CdIBr [Pmmn] was studied in rev-vdW-DF2, where its ΔH_f equals -0.68 eV/atom.
Within DFT (r2SCAN), Zr2PbO6 [P21/c] is found to have a ΔH_f of -2.79 eV/atom.
VLaC2 [Pnma] was studied in DFT (r2SCAN), where its ΔH_f equals -0.31 eV/atom.
Within DFT (r2SCAN), CoSrSi [P4/nmm] is found to have a ΔH_f of -0.42 eV/atom.
Within r2SCAN+rVV10, CaNaHO [Pm] is found to have a ΔH_f of -1.77 eV/atom.
hexagonal Sb2Te [P-3m1] was studied in r2SCAN+rVV10, where its ΔH_f equals -0.07 eV/atom.
Within DFT (r2SCAN), HgCaCs2F6 [R3] is found to have a ΔH_f of -2.90 eV/atom.
Ti2MgON2 [I4/mmm] was studied in DFT (r2SCAN), where its ΔH_f equals -2.26 eV/atom.
Within DFT (r2SCAN), In3SbO6 [R-3] is found to have a ΔH_f of -1.70 eV/atom.
Within hybrid DFT (HSE06), Ga2Cu2GeSiS8 [C2] is found to have a ΔH_f of -0.65 eV/atom.
Within DFT (r2SCAN), Al4Ni2Se [R-3m] is found to have a ΔH_f of -0.58 eV/atom.
Within r2SCAN+rVV10, Cd16Te [P3] (spin-paired calculation) is found to have a ΔH_f of -0.01 eV/atom.
Within r2SCAN+rVV10, AlBa3O3NHF [Pnma] is found to have a ΔH_f of -2.67 eV/atom.
Pt15Mo4Ti13N6 [Pm-3m] was studied in DFT (r2SCAN), where its ΔH_f equals -1.00 eV/atom.
Within hybrid DFT (HSE06), Al3MgAs3Te [Pca21] is found to have a ΔH_f of -0.68 eV/atom.
Within r2SCAN+U, GeMoO5 [Cmcm] is found to have a ΔH_f of -1.75 eV/atom.